{"compound": "amorphous GeSe2", "system": "reaction Se-Se + H2S → Se-SH + H-Se of one molecule with one Se-Se bond, at one 2.36 Å bond picked as typical, with the attacked Se bonded to 1 Ge and 1 Se, and the leaving Se to 1 Se and 1 Ge at an angle of 101° to the bond, with the molecule beside it, before it reacts", "method": "r2SCAN+rVV10", "remark": "a learned potential made the glass", "Bader charge of the attacked Se [e]": -0.22, "Bader charge of the leaving Se [e]": -0.24, "Bader charge of the molecule's S [e]": 0.05, "Bader charge of the transferred H [e]": -0.01}